When the (101) Sc2Si surface (Pnma) is calculated with r²SCAN+rVV10, the surface energy is 1.59 J m⁻².
We ran r2SCAN on a (10-1)-oriented surface of Na2MgHf(PO4)2(SO4) (Cc) and found that its surface energy is 0.70 J m⁻².
We ran r2SCAN on the (011) surface of CrCo3As4 (Pm) and found that its surface energy is 1.05 J m⁻².
When the (001) Y4Pd3Al16 surface (P4/mmm) is calculated with PBEsol, the surface energy is 1.25 J m⁻².
We ran r²SCAN+rVV10 on the (10-1) surface of Te2BrCl (C2/m) and found that its surface energy is 0.16 J m⁻².
When the (132) surface of Al5Sb3Te3 (Pmm2) is calculated with r²SCAN+rVV10, the surface energy is 0.65 J m⁻².
We ran r²SCAN+rVV10 on the (10-13) SrGaSn surface (P6_3/mmc) and found that its surface energy is 0.79 J m⁻².
When the (001) Ag2HgSiTe3Se surface (Cm) is calculated with r²SCAN+rVV10 (remark: may be polar), the surface energy is 0.62 J m⁻².
When the (101) ZrTiC surface (C2/m) is calculated with r2SCAN, the surface energy is 1.90 J m⁻².
When the (111) BiTaO4 surface (Pbcn) is calculated with r²SCAN+rVV10, the surface energy is 0.78 J m⁻².
We ran r2SCAN on the (010) Ba4GaO surface (P2_1/m) and found that its surface energy is 0.33 J m⁻².
When the (11-22) CaSnTeO6 surface (P312) is calculated with r2SCAN, the surface energy is 1.15 J m⁻².